DFT results

When Al5IrTi2 in C2/m is calculated with DFT-PBEsol, the bulk elastic modulus is 136 GPa.
We ran DFT-PBEsol on Os2Al3Ga in C2 and found that its bulk elastic modulus is 203 GPa.
When In2BP2As in Cm is calculated with MACE-MPA-0 (machine-learned potential), the bulk elastic modulus is 68 GPa.
We ran MACE-MPA-0 (machine-learned potential) on HgAg2GeTe4 in Pmn2_1 and found that its bulk elastic modulus is 33 GPa.
When CoNi4Fe3 in Cmm2 is calculated with PET-OMat-S (machine-learned potential), the bulk elastic modulus is 173 GPa.
When Co9AgCu2 in P-1 (P-1 order with 67% unlike pairs) is calculated with EAM (force field), the bulk elastic modulus is 153 GPa.
We ran PET-OMat-S+D3(BJ) (machine-learned potential) on AuScBaTe3 in Cmcm and found that its bulk elastic modulus is 42 GPa.
We ran DFT-HSE06 on AuNiNb6 in Pm-3 and found that its bulk elastic modulus is 195 GPa.
When Ag5Ta in P-62m is calculated with PET-OMat-S (machine-learned potential), the bulk elastic modulus is 114 GPa.
When Cs3NbO8 in I-42m (on the lattice of Rb3NbO8) is calculated with MACE-MPA-0 (machine-learned potential), the bulk elastic modulus is 56 GPa.
When ordered Sn0.5Ge0.5 in F-43m is calculated with PET-OMat-S (machine-learned potential), the bulk elastic modulus is 43 GPa.
When ZnCu2SiS4 in Ama2 is calculated with MACE-MPA-0 (machine-learned potential), the bulk elastic modulus is 76 GPa.
We ran EAM (force field) on Fe5PtPdNi3 in Amm2 and found that its bulk elastic modulus is 149 GPa.
When Ge5MoRh4 in P4/mmm is calculated with DFT-PBEsol, the bulk elastic modulus is 202 GPa.
We ran DFT (LDA) on ZnCN2 in P6_3/mmc and found that its bulk elastic modulus is 136 GPa.
We ran PET-OMat-S (machine-learned potential) on Pd3MgNb6 in Amm2 and found that its bulk elastic modulus is 149 GPa.